Relaxed structures from a DFT study of S on Zn's site at the S core of the 30° Shockley partial in ZnS (F-43m)

They can include metastable forms and reference structures, such as a clean host or a free molecule. Learned potentials proposed many of the starting structures, and made any amorphous part.

The defect in the dipole's cell (S289Zn287), relaxed in r2SCAN:
576
Lattice="20.4859 -18.6917 0.9476 19.2474 18.6917 -1.1336 0 0 15.2456" pbc="T T T"
Zn 12.666 9.673 -0.468
Zn 25.909 9.783 -0.513
S 12.688 12.032 -0.465
S 25.905 12.082 -0.464
S 21.561 5.839 -0.365
Zn 17.131 6.6 -0.37
Zn 23.74 6.647 -0.42
S 17.104 8.935 -0.401
S 23.718 8.962 -0.434
Zn 19.308 9.716 -0.391
S 19.31 12.048 -0.369
Zn 14.907 12.794 -0.388
Zn 21.517 12.845 -0.391
Zn 21.626 3.515 -0.283
S 21.533 15.175 -0.325
Zn 17.173 15.933 -0.295
S 24.031 -0.399 -0.082
Zn 19.638 0.392 -0.098
Zn 26.157 0.446 -0.108
Zn 17.568 -2.735 0.082
Zn 24.202 -2.738 0.106
S 15.416 -3.521 0.162
S 28.75 -3.445 0.214
Zn 15.433 -5.833 0.254
Zn 28.735 -5.832 0.301
S 13.275 -6.66 0.396
S 11.082 -9.707 0.489
Zn 30.989 -2.779 0.54
Zn 8.872 -5.749 0.597
S 35.435 -3.55 0.63
S 8.871 -3.493 0.706
Zn 4.505 -2.72 0.765
S 31.178 -0.402 0.812
S 37.764 -0.416 0.763
Zn 35.599 0.382 0.808
S 4.555 -0.377 0.879
Zn 2.396 0.41 0.925
S 10.709 -0.922 1.047
Zn 8.736 0.297 1.006
S 35.739 2.709 0.99
Zn 4.811 3.524 1.092
Zn 31.468 3.607 1.12
S 9.286 2.627 1.192
S 31.445 5.896 1.193
Zn 7.111 6.597 1.234
Zn 29.254 0.631 1.318
S 29.254 2.873 1.353
Zn 11.564 3.331 1.414
S 11.549 5.732 1.39
Zn 27.023 6.696 1.363
S 13.769 8.895 1.446
S 27.01 8.991 1.381
Zn 24.804 12.858 1.44
S 18.245 5.82 1.543
S 24.855 5.859 1.484
Zn 13.754 6.534 1.48
Zn 20.436 6.608 1.54
S 20.41 8.936 1.514
Zn 15.978 9.676 1.502
Zn 22.606 9.736 1.476
S 16 12.024 1.519
S 22.597 12.056 1.508
Zn 18.211 12.812 1.54
S 16.132 2.7 1.591
S 22.742 2.72 1.633
Zn 18.315 3.483 1.625
Zn 24.89 3.549 1.557
S 18.247 15.152 1.607
Zn 20.462 15.957 1.592
S 14.153 -0.435 1.793
S 20.746 -0.399 1.823
S 27.326 -0.385 1.826
Zn 16.313 0.354 1.791
Zn 22.904 0.398 1.809
S 23.066 -15.944 2.029
S 18.701 -3.506 1.998
S 25.36 -3.487 2.03
Zn 14.162 -2.811 2.027
Zn 20.876 -2.732 1.976
Zn 18.699 -15.171 2.064
S 18.758 -12.843 2.134
S 25.366 -12.824 2.109
Zn 20.964 -12.049 2.1
S 20.984 -9.715 2.119
Zn 23.187 -8.941 2.119
S 23.186 -6.598 2.082
Zn 18.741 -5.834 2.088
Zn 25.388 -5.842 2.119
Zn 27.566 -2.752 2.082
Zn 14.41 -12.038 2.224
S 27.618 -9.734 2.18
Zn 16.58 -8.933 2.175
S 16.561 -6.618 2.158
S 29.848 -6.615 2.223
S 12.079 -3.627 2.234
S 14.393 -9.738 2.269
Zn 29.834 -8.987 2.271
Zn 12.175 -5.851 2.326
Zn 9.969 -8.921 2.407
Zn 32.072 -5.89 2.384
S 32.109 -3.526 2.448
S 9.956 -6.637 2.467
Zn 34.349 -2.776 2.538
Zn 7.751 -2.772 2.553
S 5.52 -3.52 2.674
S 34.479 -0.428 2.703
Zn 32.352 0.428 2.741
Zn 38.862 0.392 2.681
S 1.298 -0.392 2.827
Zn 5.57 0.427 2.835
S 7.659 -0.431 2.881
Zn 34.693 3.525 2.907
S 32.479 2.735 3.01
S 5.896 2.756 3.003
Zn 8.175 3.442 3.076
S 8.209 5.808 3.145
Zn 30.349 6.684 3.115
S 10.451 8.909 3.24
Zn 28.118 3.644 3.271
S 28.142 5.926 3.258
Zn 10.44 6.535 3.277
Zn 12.663 9.671 3.343
Zn 25.905 9.771 3.294
S 12.686 12.03 3.348
S 25.892 12.076 3.34
S 12.754 2.659 3.37
S 14.903 5.795 3.396
S 21.556 5.833 3.448
Zn 17.105 6.574 3.439
Zn 23.735 6.642 3.392
S 17.094 8.915 3.41
S 23.713 8.958 3.378
Zn 19.297 9.704 3.42
S 19.304 12.039 3.443
Zn 14.906 12.793 3.425
Zn 21.51 12.838 3.419
S 19.445 2.712 3.545
S 26.009 2.746 3.469
Zn 14.953 3.448 3.466
Zn 21.616 3.507 3.53
S 21.521 15.168 3.495
Zn 17.172 15.933 3.52
S 17.439 -0.405 3.714
S 24.03 -0.402 3.731
Zn 13.002 0.33 3.695
Zn 19.603 0.382 3.705
Zn 26.155 0.443 3.704
S 10.921 -0.565 3.77
Zn 21.98 -15.163 3.938
S 22.013 -3.502 3.894
Zn 17.549 -2.739 3.888
Zn 24.201 -2.74 3.918
S 19.767 -15.965 3.964
S 22.055 -12.826 4.003
Zn 24.27 -12.052 4.015
Zn 17.678 -12.049 4.048
S 24.3 -9.707 4.027
Zn 19.878 -8.94 4.027
S 19.866 -6.61 3.995
S 26.525 -6.592 4.035
Zn 22.057 -5.84 3.982
S 15.386 -3.514 3.957
S 28.751 -3.447 4.025
S 15.476 -12.851 4.121
S 17.682 -9.727 4.075
Zn 26.513 -8.952 4.076
Zn 15.431 -5.827 4.062
Zn 28.736 -5.833 4.111
Zn 11.07 -2.854 4.125
Zn 13.291 -8.964 4.19
S 13.276 -6.675 4.219
S 11.079 -9.714 4.3
Zn 8.861 -5.837 4.371
S 35.434 -3.551 4.443
Zn 30.989 -2.779 4.351
S 8.831 -3.539 4.466
Zn 4.482 -2.717 4.587
S 31.179 -0.403 4.623
S 37.763 -0.416 4.583
Zn 35.598 0.381 4.622
S 4.507 -0.38 4.732
Zn 9.027 0.332 4.703
Zn 2.361 0.418 4.759
S 35.739 2.708 4.804
Zn 4.806 3.527 4.908
Zn 31.469 3.608 4.933
S 9.305 2.678 4.997
S 31.446 5.898 5.006
Zn 7.109 6.6 5.041
Zn 29.257 0.632 5.129
S 29.255 2.874 5.165
Zn 11.561 3.37 5.235
S 11.554 5.755 5.203
Zn 27.023 6.698 5.174
S 27.012 8.997 5.192
S 24.854 5.86 5.295
Zn 13.762 6.539 5.291
Zn 20.431 6.607 5.35
S 13.772 8.898 5.256
S 20.411 8.937 5.324
Zn 15.981 9.676 5.313
Zn 22.607 9.74 5.287
S 16.002 12.023 5.331
S 22.607 12.064 5.317
Zn 24.813 12.87 5.253
S 16.113 2.702 5.396
S 22.739 2.718 5.444
Zn 18.299 3.482 5.433
Zn 24.887 3.548 5.368
S 18.239 5.818 5.353
Zn 18.213 12.811 5.353
S 18.247 15.15 5.422
Zn 20.46 15.956 5.411
S 14.144 -0.418 5.631
S 20.731 -0.401 5.624
S 27.329 -0.385 5.636
Zn 16.299 0.365 5.6
Zn 22.892 0.395 5.615
S 23.06 -15.939 5.843
S 18.69 -3.507 5.803
S 25.363 -3.489 5.84
Zn 20.868 -2.733 5.784
Zn 18.699 -15.173 5.878
S 18.76 -12.844 5.946
S 25.364 -12.821 5.924
Zn 20.965 -12.052 5.914
S 20.987 -9.717 5.93
Zn 23.189 -8.943 5.931
S 23.189 -6.601 5.893
Zn 18.742 -5.835 5.898
Zn 25.39 -5.843 5.929
Zn 14.248 -2.751 5.851
Zn 27.567 -2.753 5.893
Zn 14.411 -12.038 6.04
S 27.618 -9.731 5.989
Zn 16.582 -8.933 5.986
S 16.559 -6.615 5.965
S 29.848 -6.614 6.034
S 14.394 -9.735 6.091
Zn 29.835 -8.987 6.08
Zn 12.161 -5.862 6.107
S 12.107 -3.571 6.101
Zn 9.974 -8.924 6.216
Zn 32.072 -5.889 6.196
S 9.952 -6.626 6.274
S 32.108 -3.526 6.26
Zn 34.348 -2.776 6.351
Zn 7.798 -2.71 6.382
S 5.574 -3.501 6.468
S 34.477 -0.428 6.517
Zn 38.858 0.394 6.504
S 7.823 -0.383 6.56
Zn 5.684 0.412 6.596
Zn 32.351 0.429 6.554
S 1.292 -0.395 6.662
Zn 34.693 3.525 6.72
S 32.479 2.736 6.822
S 5.915 2.753 6.807
Zn 8.177 3.462 6.882
Zn 30.351 6.693 6.927
S 8.211 5.824 6.954
Zn 28.121 3.65 7.082
S 28.144 5.933 7.069
Zn 10.442 6.547 7.092
S 10.452 8.918 7.052
Zn 25.905 9.772 7.108
S 12.759 2.677 7.182
S 14.908 5.803 7.209
Zn 23.734 6.643 7.203
S 17.1 8.92 7.222
S 23.714 8.961 7.188
Zn 12.667 9.673 7.155
Zn 19.303 9.709 7.231
S 12.688 12.032 7.159
S 25.894 12.08 7.152
Zn 14.907 12.794 7.236
Zn 21.521 12.845 7.231
S 26.012 2.75 7.278
Zn 14.956 3.455 7.28
Zn 21.613 3.508 7.339
S 21.555 5.834 7.258
Zn 17.11 6.579 7.252
S 19.314 12.045 7.253
S 21.551 15.177 7.3
Zn 17.171 15.933 7.333
S 19.44 2.713 7.351
S 17.434 -0.403 7.521
S 24.034 -0.402 7.532
Zn 13.001 0.346 7.528
Zn 19.6 0.383 7.512
Zn 26.158 0.446 7.51
S 22.016 -3.503 7.697
Zn 17.554 -2.734 7.698
Zn 24.203 -2.74 7.726
S 10.953 -0.534 7.692
S 19.768 -15.964 7.779
Zn 21.982 -15.163 7.756
S 22.056 -12.826 7.818
Zn 24.27 -12.051 7.831
S 24.3 -9.706 7.841
Zn 19.881 -8.942 7.837
S 19.869 -6.612 7.802
S 26.525 -6.59 7.847
Zn 22.06 -5.841 7.792
S 15.383 -3.514 7.774
S 28.75 -3.445 7.837
S 15.478 -12.851 7.934
Zn 17.68 -12.051 7.859
S 17.685 -9.729 7.883
Zn 26.514 -8.95 7.887
Zn 15.438 -5.833 7.871
Zn 28.736 -5.832 7.922
Zn 13.287 -8.934 8
S 13.258 -6.631 8.02
Zn 11.025 -2.757 8.03
S 11.08 -9.7 8.113
Zn 8.859 -5.843 8.196
Zn 30.988 -2.778 8.162
S 35.433 -3.55 8.255
S 8.83 -3.54 8.278
Zn 4.519 -2.71 8.387
S 31.176 -0.401 8.435
S 37.758 -0.417 8.399
Zn 35.595 0.382 8.436
S 4.593 -0.372 8.511
Zn 9.057 0.377 8.486
Zn 2.425 0.41 8.559
S 35.74 2.709 8.616
Zn 4.823 3.521 8.715
Zn 31.468 3.613 8.744
S 9.303 2.712 8.806
S 31.445 5.904 8.818
Zn 29.254 0.636 8.94
Zn 7.109 6.609 8.851
S 29.255 2.878 8.976
Zn 11.564 3.382 9.04
S 11.558 5.765 9.017
Zn 27.027 6.705 8.986
S 27.016 9.004 9.004
S 24.859 5.866 9.105
Zn 13.767 6.544 9.104
S 13.776 8.903 9.068
S 20.415 8.942 9.136
Zn 15.985 9.68 9.124
Zn 22.612 9.745 9.101
S 16.006 12.027 9.141
S 22.614 12.069 9.13
Zn 24.821 12.874 9.075
S 16.119 2.703 9.208
Zn 18.306 3.485 9.245
Zn 24.893 3.554 9.177
S 18.243 5.821 9.165
Zn 20.434 6.611 9.162
Zn 18.218 12.815 9.163
S 18.258 15.154 9.229
Zn 20.473 15.959 9.213
S 22.746 2.723 9.25
S 20.756 -0.4 9.417
S 27.326 -0.382 9.447
Zn 16.314 0.367 9.422
Zn 22.912 0.4 9.419
S 14.157 -0.421 9.459
S 18.703 -3.51 9.601
Zn 20.879 -2.732 9.589
S 23.077 -15.943 9.653
Zn 18.7 -15.171 9.691
S 25.369 -12.825 9.735
Zn 20.966 -12.049 9.728
S 20.987 -9.715 9.743
Zn 23.19 -8.941 9.744
S 23.188 -6.598 9.706
Zn 18.746 -5.838 9.704
Zn 25.39 -5.842 9.742
S 25.361 -3.487 9.652
Zn 27.566 -2.75 9.704
Zn 14.265 -2.749 9.69
S 18.76 -12.843 9.759
Zn 14.408 -12.028 9.847
S 27.618 -9.724 9.801
Zn 16.584 -8.938 9.793
S 16.563 -6.623 9.767
S 29.848 -6.61 9.846
S 14.39 -9.723 9.893
Zn 29.835 -8.981 9.892
Zn 12.161 -5.844 9.947
S 12.107 -3.542 9.933
Zn 9.976 -8.914 10.036
Zn 32.072 -5.886 10.006
S 9.953 -6.614 10.093
S 32.107 -3.523 10.071
Zn 34.347 -2.774 10.162
Zn 7.816 -2.721 10.221
S 5.588 -3.495 10.281
S 34.474 -0.427 10.329
Zn 38.877 0.393 10.306
S 7.886 -0.381 10.354
Zn 5.725 0.412 10.411
Zn 32.348 0.431 10.364
S 1.315 -0.392 10.452
Zn 34.692 3.528 10.529
S 32.478 2.737 10.632
S 5.929 2.753 10.621
Zn 8.181 3.488 10.698
Zn 30.351 6.7 10.74
S 8.213 5.841 10.767
Zn 28.121 3.653 10.894
S 28.145 5.936 10.881
Zn 10.446 6.556 10.905
S 10.454 8.925 10.864
Zn 25.912 9.781 10.925
S 12.755 2.66 10.992
S 14.909 5.797 11.021
Zn 23.743 6.651 11.014
S 17.101 8.921 11.033
S 23.72 8.967 11.001
Zn 12.668 9.68 10.965
Zn 19.304 9.711 11.043
S 12.69 12.037 10.969
S 25.9 12.088 10.971
Zn 14.909 12.797 11.045
Zn 21.523 12.846 11.044
S 26.012 2.752 11.089
Zn 14.961 3.448 11.093
Zn 21.63 3.519 11.148
S 21.564 5.843 11.068
Zn 17.111 6.579 11.064
S 19.315 12.046 11.064
S 21.549 15.177 11.108
Zn 17.175 15.935 11.139
S 19.461 2.723 11.157
S 17.514 -0.405 11.297
S 24.032 -0.397 11.348
Zn 13.041 0.34 11.347
Zn 19.662 0.395 11.31
Zn 26.157 0.448 11.324
S 22.013 -3.498 11.511
Zn 17.582 -2.736 11.504
Zn 24.202 -2.736 11.538
S 19.776 -15.964 11.588
Zn 21.991 -15.165 11.563
S 22.059 -12.828 11.628
Zn 24.274 -12.053 11.641
Zn 19.878 -8.938 11.649
S 19.866 -6.607 11.615
Zn 22.057 -5.836 11.604
S 15.427 -3.533 11.567
S 28.75 -3.444 11.648
S 15.477 -12.848 11.74
Zn 17.678 -12.048 11.67
S 17.683 -9.726 11.695
S 24.301 -9.707 11.653
Zn 26.515 -8.951 11.702
S 26.525 -6.59 11.66
Zn 15.44 -5.846 11.678
Zn 28.736 -5.831 11.735
Zn 13.286 -8.927 11.81
S 13.263 -6.631 11.835
S 11.08 -9.695 11.928
Zn 8.868 -5.83 12.036
Zn 11.095 -2.875 11.963
Zn 30.987 -2.778 11.974
S 11.045 -0.56 12.045
S 8.844 -3.528 12.111
S 35.437 -3.547 12.064
Zn 4.518 -2.713 12.202
S 31.176 -0.401 12.246
S 37.764 -0.415 12.2
Zn 35.599 0.383 12.243
S 4.596 -0.372 12.303
Zn 8.967 0.403 12.301
Zn 2.427 0.41 12.36
S 35.741 2.71 12.424
Zn 4.825 3.519 12.528
S 9.308 2.719 12.611
Zn 31.468 3.611 12.554
S 31.446 5.901 12.626
Zn 7.113 6.602 12.675
Zn 29.253 0.634 12.752
S 29.254 2.876 12.786
S 11.561 5.767 12.826
Zn 27.029 6.709 12.799
S 27.022 9.007 12.817
Zn 11.588 3.386 12.865
S 24.861 5.867 12.917
Zn 13.769 6.55 12.912
S 13.776 8.908 12.878
S 20.418 8.947 12.947
Zn 15.985 9.683 12.934
Zn 22.615 9.748 12.913
S 22.612 12.07 12.943
Zn 24.82 12.878 12.897
S 16.155 2.72 13.014
Zn 24.895 3.556 12.99
S 18.255 5.836 12.975
Zn 20.445 6.619 12.972
S 16.005 12.029 12.951
Zn 18.217 12.815 12.972
S 18.254 15.154 13.038
Zn 20.469 15.958 13.021
S 22.747 2.725 13.065
Zn 18.335 3.504 13.05
S 14.359 -0.456 13.156
S 20.751 -0.393 13.248
Zn 16.46 0.392 13.197
Zn 22.909 0.402 13.239
S 27.326 -0.383 13.26
S 18.702 -3.503 13.425
Zn 20.878 -2.727 13.406
S 23.079 -15.944 13.463
Zn 18.701 -15.171 13.499
S 25.371 -12.827 13.546
Zn 20.965 -12.049 13.536
S 23.186 -6.597 13.517
Zn 18.741 -5.832 13.519
S 25.359 -3.486 13.464
Zn 14.256 -2.808 13.473
Zn 27.565 -2.751 13.516
S 18.76 -12.842 13.568
S 20.985 -9.714 13.554
S 27.619 -9.73 13.617
Zn 16.582 -8.932 13.607
Zn 23.188 -8.94 13.554
S 16.561 -6.617 13.586
Zn 25.388 -5.841 13.554
Zn 14.41 -12.032 13.656
S 14.393 -9.731 13.697
Zn 29.835 -8.984 13.706
S 29.848 -6.611 13.658
Zn 32.073 -5.887 13.819
Zn 12.177 -5.768 13.775
S 12.155 -3.521 13.842
Zn 9.98 -8.888 13.853
S 9.971 -6.598 13.919
S 32.109 -3.524 13.882
Zn 34.349 -2.775 13.972
S 5.572 -3.497 14.092
Zn 7.827 -2.75 14.101
S 34.478 -0.427 14.137
Zn 38.872 0.393 14.112
S 7.823 -0.387 14.185
Zn 5.677 0.408 14.234
Zn 32.35 0.429 14.175
S 1.309 -0.392 14.251
Zn 34.693 3.526 14.339
S 5.916 2.748 14.437
S 32.478 2.735 14.442
Zn 8.184 3.443 14.527
Zn 30.35 6.691 14.548
S 11.144 0.024 14.593
S 8.214 5.81 14.585
Zn 28.12 3.648 14.705
S 28.144 5.93 14.692
Zn 10.443 6.541 14.72
S 10.453 8.913 14.676
S 12.843 2.735 14.803
S 14.929 5.839 14.831
S 26.011 2.749 14.902
Zn 15.031 3.507 14.905
Zn 13.363 0.389 15.017
S 19.455 2.721 14.976
S 17.482 -0.398 15.159
S 22.013 -3.498 15.326
S 19.772 -15.964 15.398
Zn 21.987 -15.165 15.37
S 22.057 -12.827 15.437
Zn 24.271 -12.052 15.449
S 19.864 -6.607 15.428
Zn 22.056 -5.837 15.416
Zn 17.677 -12.048 15.481
S 17.681 -9.725 15.508
S 24.3 -9.706 15.462
Zn 26.513 -8.951 15.513
Zn 19.876 -8.938 15.46
S 26.524 -6.591 15.47
S 15.476 -12.85 15.551
Zn 13.291 -8.945 15.616
